DFT results

Q: What does HSE06 give for tungsten substituting for silicon in 4H-silicon carbide (4H polytype, charge -1, spin 3/2, on the hexagonal site of Si, about C3v symmetry, nucleus: Si with 4 C at 1.85 to 1.90 Å, 3.11 Å from the atom with the most spin, mean of 6 alike) (remark: the isotropic part lacks core polarization)?
A: The ²⁹Si Fermi contact term is -17.1 MHz and the ²⁹Si anisotropic hyperfine parameter b (with A∥ = a + 2b) is -0.90 MHz.

Task: estimate the HSE06 result for an aluminum substitutional complexed with the nickel interstitial in silicon (charge 0, spin 1/2, about Cs symmetry, nucleus: Si with 4 Si at 2.34 to 2.36 Å, 4.48 Å from the atom with the most spin, mean of 2 alike) (remark: rough, as it's sensitive to the k-mesh; the isotropic part lacks core polarization).
Answer: ²⁹Si Fermi contact term -6.69 MHz and ²⁹Si anisotropic hyperfine parameter b (with A∥ = a + 2b) -1.83 MHz

Task: estimate the DD-PBE0 on HSE06 geometries result for B on Si's site next to N on O's site in α-quartz SiO2 (P3221) (charge -1, spin 1/2, about C1 symmetry, nucleus: Si with 3 O at 1.63 Å and 1 N at 1.69 Å, 1.69 Å from the atom with the most spin) (remark: the isotropic part lacks core polarization).
Answer: ²⁹Si Fermi contact term 49.7 MHz and ²⁹Si anisotropic hyperfine parameter b (with A∥ = a + 2b) -2.13 MHz

Q: What does DD-PBE0 on HSE06 geometries give for B on Si's site in beta-Si3N4 (P63/m) (charge 0, spin 1/2, about Cs symmetry, nucleus: Si with 4 N at 1.73 to 1.75 Å, 4.13 Å from the atom with the most spin, mean of 2 alike) (remark: the isotropic part lacks core polarization)?
A: The ²⁹Si Fermi contact term is 1.15 MHz and the ²⁹Si anisotropic hyperfine parameter b (with A∥ = a + 2b) is -0.22 MHz.